First-principles data

A surface Zn atom (bonded to 3 O, and to F of the adsorbate; 1.8 Å below the adsorbate-free surface's top heavy atom) beside intact adsorbed ClF3 on bare non-crystalline InGaZnO₄ (coverage 0.86 per nm²) was studied in HSE06 ΔSCF on r²SCAN+rVV10 geometries (remark: its lab check passed, but had no case like this; one small patch, and a learned potential made the glass; partly dissociated, with a bond stretched by over 18%; at best metastable, as a reacted form is lower), where its Zn 2p3/2 binding energy shift relative to the substrate peak equals 0.52 eV.